According to PBE+D4, a (001)-oriented surface of TeSe (P4/mmm) (thickness t = 9.4 Å) has a DOS within ~0.2 eV of E_F of 0.545 states/eV per atom.
At the LDA level, ZrVSi (P4/nmm) shows a DOS within ~0.2 eV of E_F of 0.506 states/eV per atom.
At the PBE level, a (10-10)-oriented surface of VMoN2 (P-3m1) (thickness t = 9.6 Å) shows a DOS within ~0.2 eV of E_F of 0.490 states/eV per atom.
At the r²SCAN level, the (100) surface of Pt2GeSi (Pmma) (7.3 Å film) shows a DOS within ~0.2 eV of E_F of 0.241 states/eV per atom.
According to r²SCAN, Ti2Pd3 (Cmcm) has a DOS within ~0.2 eV of E_F of 0.682 states/eV per atom.
At the r²SCAN level, a (110)-oriented surface of MoB4 (Immm) (thickness t = 12.6 Å) shows a DOS within ~0.2 eV of E_F of 0.201 states/eV per atom.
At the PBE level, a (110) film of HfPd2 (about 10 Å thick, with Au for the outermost Pd) shows a DOS within ~0.2 eV of E_F of 0.481 states/eV per atom.
At the PBEsol level, a (11-20)-oriented surface of CoCu (P-6m2) (thickness t = 7.4 Å) shows a DOS within ~0.2 eV of E_F of 1.120 states/eV per atom, a spin polarisation of the electronic states near the Fermi level of -72.69 % and a largest atomic spin magnetic moment of 1.782 Bohr magnetons.
According to PBE, a (001)-oriented surface of ScAu2 (I4/mmm) (thickness t = 8.8 Å) has a DOS within ~0.2 eV of E_F of 0.872 states/eV per atom.
According to PBE, a (111) film of Ni3Pd (about 8 Å thick, with Cu for the outermost Ni) has a DOS within ~0.2 eV of E_F of 1.230 states/eV per atom, a spin polarisation of the electronic states near the Fermi level of -69.54 % and a largest atomic spin magnetic moment of 0.601 Bohr magnetons.
According to LDA (VWN), CuAuSn (I4/mmm) has a DOS within ~0.2 eV of E_F of 0.300 states/eV per atom.
According to PBEsol, BiInAsSb (R3m) has a DOS within ~0.2 eV of E_F of 0.573 states/eV per atom.
At the AM05 level, Ni2InSb (Pmn2_1) shows a DOS within ~0.2 eV of E_F of 0.382 states/eV per atom.
According to PBE+D3(BJ), an ultrathin sheet of orthorhombic Ta2NiSe5 (1 layer thick) has a DOS within ~0.2 eV of E_F of 0.222 states/eV per atom.
According to PBEsol, orthorhombic PtSi (Pnma) has a DOS within ~0.2 eV of E_F of 0.225 states/eV per atom.
According to r²SCAN, a thin (010)-oriented layer of TaWSi4 (thickness ≈ 8 Å, indexed as {001} in the underlying tetragonal cell, As substituted for the outermost Si) (remark: doubtful) has a DOS within ~0.2 eV of E_F of 0.401 states/eV per atom.
According to r²SCAN, RhAl3 (P4/mmm) has a DOS within ~0.2 eV of E_F of 0.366 states/eV per atom and an average Fermi velocity of 7.491 10⁵ m/s.
At the PBEsol level, a (10-10)-oriented surface of PdCrSb2 (P-3m1) (thickness t = 3.5 Å) shows a DOS within ~0.2 eV of E_F of 0.658 states/eV per atom, a spin polarisation of the electronic states near the Fermi level of 33.59 % and a largest atomic spin magnetic moment of 3.497 Bohr magnetons.
According to WC, a (110)-oriented surface of PtNiSi2 (P4mm) (thickness t = 9.2 Å) has a DOS within ~0.2 eV of E_F of 0.227 states/eV per atom.
At the PBE level, a (11-20)-oriented surface of Nb4CNS2 (P-3m1) (thickness t = 8.3 Å) shows a DOS within ~0.2 eV of E_F of 0.568 states/eV per atom.
At the PBE level, a (0001)-oriented surface of Rb3Bi (P6_3/mmc) (thickness t = 17.4 Å) shows a DOS within ~0.2 eV of E_F of 0.126 states/eV per atom.
According to PBEsol, WTa (Cmmm) has a DOS within ~0.2 eV of E_F of 0.714 states/eV per atom and an average Fermi velocity of 6.664 10⁵ m/s.
At the LDA level, a (111)-oriented surface of fcc Pd (thickness t = 20.1 Å) shows a DOS within ~0.2 eV of E_F of 2.168 states/eV per atom.
At the PBEsol level, the (100) surface of ZrTiSi2 (Pmn21) (3.7 Å film) shows a DOS within ~0.2 eV of E_F of 0.736 states/eV per atom.
According to PBE, an ultrathin sheet of 3R-NbS2 (2L) has a DOS within ~0.2 eV of E_F of 0.857 states/eV per atom.
According to r²SCAN, Sc2Ta2GaAs (F222) (remark: doubtful) has a DOS within ~0.2 eV of E_F of 0.298 states/eV per atom.
According to PBE+D4, a (110)-oriented surface of tetragonal SrSi2 (thickness t = 6.3 Å) has a DOS within ~0.2 eV of E_F of 0.356 states/eV per atom.
According to PBEsol, the (110) surface of LiZn (Pm-3m) (8.6 Å film) has a DOS within ~0.2 eV of E_F of 0.453 states/eV per atom.
According to optB86b-vdW, TiMoGe2Si2 (C2) has a DOS within ~0.2 eV of E_F of 0.459 states/eV per atom.
According to PBE, the (11-20) surface of RuIr (P-6m2) (4.1 Å film) has a DOS within ~0.2 eV of E_F of 1.678 states/eV per atom.
According to PBEsol, cubic Mg2Sn (remark: doubtful) has a DOS within ~0.2 eV of E_F of 0.080 states/eV per atom.
According to PBE, RuO2 (P42/mnm) has a DOS within ~0.2 eV of E_F of 0.552 states/eV per atom.